First-principles data

When an O atom (bonded to 2 In and 1 Zn; 3.15 Å from the defect) at an O vacancy (charge 0; the missing O was bonded to 1 In and 2 Zn; nearest metals Zn at 1.6 Å, In at 1.8 Å, Zn at 2.1 Å, Zn at 3.8 Å and In at 4.0 Å) in amorphous InGaZnO4 of low density (5.24 g/cm³) is calculated with r²SCAN (remark: not checked against measurements; a learned potential made the glass; with the core hole its sign may differ), the initial-state contribution to the O 1s binding energy shift from the average over O atoms in the defect-free film is -0.48 eV and the initial-state O 1s core-level binding energy shift relative to the same atom in the defect-free structure is -0.07 eV.